Compound & Space group & System & Method & Remark & Result \\
\hline
orthorhombic ZnAlNO & #29 & - & LDA+U & - & hole eff. mass (directional harmonic avg.) 0.791 m_e \\
KSrBr3 & Cmcm & - & r²SCAN+rVV10 & - & hole eff. mass (directional harmonic avg.) 1.374 m_e \\
monoclinic Mo3S3SeTe2 & #8 & two-dimensional (2D) nanosheet, 2L & rVV10 & - & hole eff. mass (directional harmonic avg.) 1.996 m_e \\
Rb2ZrCl2I4 & C2/m & - & sX-LDA & doubtful & hole eff. mass (directional harmonic avg.) 1.266 m_e \\
monoclinic InGa3Te2Se2 & #8 & two-dimensional (2D) nanosheet, 1L nanosheet & rev-vdW-DF2 & - & hole eff. mass (directional harmonic avg.) 0.205 m_e \\
Hf2PtSe4S2 & Cm & - & r²SCAN+D3(BJ) & - & hole eff. mass (directional harmonic avg.) 0.480 m_e \\
trigonal KLiPdCl6 & #149 & - & HLE16 & doubtful & hole eff. mass (directional harmonic avg.) 7.626 m_e \\
trigonal RbCdInCl6 & #149 & - & HISS & doubtful & hole eff. mass (directional harmonic avg.) 6.983 m_e \\
monoclinic MgV2O6 & #12 & - & DFT (r2SCAN) & - & hole eff. mass (directional harmonic avg.) 3.711 m_e; ν (Hill average) 0.246; polycrystalline P-wave velocity 5.014 km s⁻¹; polycrystalline transverse sound velocity 2.909 km s⁻¹; θ_D^el 409.4 K \\
BaScAgSe3 & P21/m & - & DFT-PBEsol & - & hole eff. mass (directional harmonic avg.) 0.404 m_e \\
monoclinic ordered WSe0.5Te1.5 & #10 & two-dimensional (2D) nanosheet, 4L & r²SCAN+rVV10 & - & hole eff. mass (directional harmonic avg.) 1.449 m_e \\
Sn2PtS6 & C2/m & sheet, 2 layers & GAM & - & hole eff. mass (directional harmonic avg.) 0.588 m_e \\
tetragonal Zn2SnGeAs4 & #82 & - & r²SCAN+D3(BJ) & - & hole eff. mass (directional harmonic avg.) 0.092 m_e \\
monoclinic Zn2ZrTi3O10 & #8 & - & DFT-PBEsol & - & hole eff. mass (directional harmonic avg.) 2.901 m_e \\
PoBiBr & P3m1 & sheet, 2 layers & MS2 & - & hole eff. mass (directional harmonic avg.) 0.945 m_e \\
orthorhombic HfNAt & #59 & two-dimensional (2D) nanosheet, 2L & rev-vdW-DF2 & doubtful & hole eff. mass (directional harmonic avg.) 0.504 m_e \\